Compound & Space group & Case & Theory & Remark & Substitutional energy [eV] \\
\hline
Ti2PtNiSi2 & Pmn21 & Ag substituting for Pt, 1 in 4 & r2SCAN & - & 2.77 \\
V2Si3C5 & #156 & Sb atom occupying a Si lattice site (site 2 of 3), sublattice concentration 1/12 & r2SCAN & doubtful: it includes the strain energy of another functional's geometry & 3.26 \\
Cs2PtC2 & P-3m1 & Ir substituting for Pt, 1 in 6 & PBEsol & doubtful & 1.83 \\
Sc4In3N7 & C2/m & O substituting for N (site 3 of 4), 1 in 14 & SevenNet-0 (machine-learned potential) & - & -2.32 \\
MoWS2Te2 & #187 & Bi atom occupying a Te lattice site, sublattice concentration 1/8 & PBE & doubtful: it includes the strain energy of another functional's geometry & 1.08 \\
FeSi-type ruthenium monosilicide & - & As atom occupying a Si lattice site, sublattice concentration 1/16 & rev-vdW-DF2 & doubtful: it includes the strain energy of another functional's geometry & 1.45 \\
Ni6PtFe & #123 & Ir atom occupying a Pt lattice site, sublattice concentration 1/4 & r2SCAN & doubtful: it includes the strain energy of another functional's geometry & 0.41 \\
C15 V2Zr & #227 & Sc atom occupying a Zr lattice site, sublattice concentration 1/8 & PBEsol & - & 0.72 \\